First-principles data

InBi2O4F [C2/m], biaxially strained by +1.6% in the (001) plane by DFT-r2SCAN → onset of strong absorption (10 per μm) 3.746 eV, reflectance at 589 nm 17.63 %, refractive index at 589 nm 2.447, extinction coefficient at 589 nm 0.000, refractive index at 193 nm 2.395, extinction coefficient at 193 nm 1.460
ordered Ir2Te1.25S1.75 [P1], +2.4% biaxial strain parallel to (001), zero out-of-plane strain by PBE0-1/3 (remark: doubtful) → onset of strong absorption (10 per μm) 2.107 eV, reflectance at 589 nm 44.41 %, refractive index at 589 nm 4.952, extinction coefficient at 589 nm 0.459, refractive index at 193 nm 2.075, extinction coefficient at 193 nm 2.245
GaBi3S3Te3 [Pm], biaxially strained by -1.2% in the (001) plane by rev-vdW-DF2 → onset of strong absorption (10 per μm) 1.424 eV, reflectance at 589 nm 52.64 %, refractive index at 589 nm 5.035, extinction coefficient at 589 nm 2.470, refractive index at 193 nm 1.141, extinction coefficient at 193 nm 1.409
SiNH6F [R3m], at a pressure of 1 GPa by HSE06+D3 → onset of strong absorption (10 per μm) 8.079 eV, reflectance at 589 nm 4.122 %, refractive index at 589 nm 1.510, extinction coefficient at 589 nm 0.000, refractive index at 193 nm 1.689, extinction coefficient at 193 nm 0.000
Tl2SnH5F [I4mm] by SOGGA11-X → onset of strong absorption (10 per μm) 5.269 eV, reflectance at 589 nm 11.58 %, refractive index at 589 nm 2.032, extinction coefficient at 589 nm 0.000, refractive index at 193 nm 2.631, extinction coefficient at 193 nm 0.802
AgCN [P6mm] by r2SCAN+D3(BJ) (remark: doubtful: it relaxed to a cell whose proportions differ from the given one's by over 8%) → onset of strong absorption (10 per μm) 2.689 eV, reflectance at 589 nm 16.44 %, refractive index at 589 nm 2.364, extinction coefficient at 589 nm 0.000, refractive index at 193 nm 1.859, extinction coefficient at 193 nm 0.668 [measured: AgCN (R3m): refractive index 1.685 (at 589 nm, in the basal plane, 298 K)]
AgH4WNTe4 [I-4] by HSE06+D3 → onset of strong absorption (10 per μm) 1.443 eV, reflectance at 589 nm 30.26 %, refractive index at 589 nm 2.829, extinction coefficient at 589 nm 1.251, refractive index at 193 nm 1.988, extinction coefficient at 193 nm 1.406
ordered CdS0.8Se0.2 [I4/m], -1% uniaxial strain parallel to [001] by HSE03 → onset of strong absorption (10 per μm) 3.027 eV, reflectance at 589 nm 25.77 %, refractive index at 589 nm 3.062, extinction coefficient at 589 nm 0.006, refractive index at 193 nm 1.604, extinction coefficient at 193 nm 1.992
Al5InP2As4 [P3m1], biaxially strained by -1% in the (0001) plane by DFT-HSE06 → onset of strong absorption (10 per μm) 3.413 eV, reflectance at 589 nm 25.30 %, refractive index at 589 nm 3.024, extinction coefficient at 589 nm 0.005, refractive index at 193 nm 1.974, extinction coefficient at 193 nm 2.822
wadsleyite (Mg2SiO4), at a pressure of 20 GPa by DFT-PBEsol → onset of strong absorption (10 per μm) 6.948 eV, reflectance at 589 nm 7.581 %, refractive index at 589 nm 1.760, extinction coefficient at 589 nm 0.000, refractive index at 193 nm 2.018, extinction coefficient at 193 nm 0.087 [measured: Mg2SiO4 (β, Imma) at ambient pressure: refractive index 1.702 (polycrystal, at 589 nm, mean index, very fine-grained pseudo-isotropic sample)]
ordered In0.5Ga0.25Al0.25N [Amm2], +0.5% uniaxial strain parallel to [100] by AK13 → onset of strong absorption (10 per μm) 2.987 eV, reflectance at 589 nm 18.39 %, refractive index at 589 nm 2.475, extinction coefficient at 589 nm 0.236, refractive index at 193 nm 2.364, extinction coefficient at 193 nm 1.091
NaF5 [I4_1/amd], at a pressure of 20 GPa by GW (G0W0@r2SCAN) → onset of strong absorption (10 per μm) 2.024 eV, reflectance at 589 nm 63.53 %, refractive index at 589 nm 8.598, extinction coefficient at 589 nm 1.475, refractive index at 193 nm 0.206, extinction coefficient at 193 nm 0.888
Cd3BeTeS3 [Amm2] by DFT-HSE06 → onset of strong absorption (10 per μm) 3.689 eV, reflectance at 589 nm 18.44 %, refractive index at 589 nm 2.505, extinction coefficient at 589 nm 0.018, refractive index at 193 nm 2.655, extinction coefficient at 193 nm 1.510
TaLuS4 [P2/c] by PBE0 → onset of strong absorption (10 per μm) 2.988 eV, reflectance at 589 nm 26.16 %, refractive index at 589 nm 3.094, extinction coefficient at 589 nm 0.000, refractive index at 193 nm 2.559, extinction coefficient at 193 nm 1.480
CrAgLiO4 [I-4], +1.2% uniaxial strain parallel to [001] by DFT-HSE06 → onset of strong absorption (10 per μm) 3.484 eV, reflectance at 589 nm 11.40 %, refractive index at 589 nm 2.020, extinction coefficient at 589 nm 0.000, refractive index at 193 nm 1.928, extinction coefficient at 193 nm 0.690
InSeCl [Pmmn] by r2SCAN+D3(BJ) → onset of strong absorption (10 per μm) 2.850 eV, reflectance at 589 nm 21.72 %, refractive index at 589 nm 2.744, extinction coefficient at 589 nm 0.065, refractive index at 193 nm 2.165, extinction coefficient at 193 nm 1.652